Calculated properties

DFT-HSE06 gives CaSiZn [F-43m] a magnetic moment of 0.00 μB per atom.
r2SCAN+rVV10 gives LiTl3Bi [I4mm] a magnetic moment of 0.00 μB per atom.